Simulation summary

DFT (PBEsol) gives λ-BLaO3 an E_f of -3.15 eV/atom.
r2SCAN+U predicts that ILi2O7V (P-1) has a B0 of 46 GPa.
DFT (PBE) gives BaCuSn2 (Cmcm) a mean atomic volume of 28.0 Å³ per atom.
DFT (PBE) predicts that BeC2N4H2 (I-4) has a theoretical E_gap of 4.07 eV.
DFT (r2SCAN) predicts that B2CaNi3 (P6/mmm) has a mean atomic volume of 10.9 Å³ per atom.
hybrid DFT (HSE06) predicts that AlCuNa2P2 (Ibam) has a theoretical minimum direct band gap of 2.16 eV.
DFT (PBE) predicts that elpasolite K2NaRhF6 (Fm-3m) has a rigidity modulus of 21.7 GPa and a Young's modulus (Y) of 55 GPa.
r2SCAN+U predicts that ClF5TiV (P1) has a mean atomic volume of 14.1 Å³ per atom.